Formula  Symmetry  Functional  Remark  Mean altermagnetic splitting in HSE06 [eV]
Ni2PtO4  Cmmm  HSE06 hybrid DFT  -  0.095
FeVF5  P4_2/mnm  HSE06 hybrid DFT  -  0.012
KNiMoO4F  C2/c  HSE06 hybrid DFT  -  0.032
Ge2VO6  C2/c  a test of r²SCAN+U's magnetic order (no splitting calculated)  not an altermagnet  0.000
Cs3ReF8  I4/mmm  a test of r²SCAN's magnetic order (no splitting calculated)  not an altermagnet  0.000
FeS  P321  HSE06 hybrid DFT  -  0.058
FeVSiO5  C2/c  a test of r²SCAN+U's magnetic order (no splitting calculated)  not an altermagnet, but too close in energy to one to be ranked  0.000
Li2V3O5  P4_2/m  a study of an altermagnet's splitting in HSE06 (with r²SCAN+U's k-mesh correction)  from a coarse k-mesh  0.171
MnGeO4  I4_1md  HSE06 hybrid DFT  -  0.047
MgMoO3  Cc  a test of r²SCAN+U's magnetic order (no splitting calculated)  not an altermagnet  0.000
CuSiF6·4H2O  P2_1/c  a test of r²SCAN+U+rVV10's magnetic order (no splitting calculated)  not an altermagnet, but too close in energy to one to be ranked  0.000
double perovskite NaLa2RuO6  -  a study of an altermagnet's splitting in HSE06 (with r²SCAN's k-mesh correction)  from a coarse k-mesh  0.025
NbMoO4  I4_1md  a test of r²SCAN+U's magnetic order (no splitting calculated)  not an altermagnet  0.000
CoFe3V2O10  P2_1/c  HSE06 hybrid DFT  -  0.002
NiAs2O6  P4_2/mnm  a test of r²SCAN+U's magnetic order (no splitting calculated)  not an altermagnet  0.000
Cu2GeO4  C2/m  HSE06 hybrid DFT  -  0.101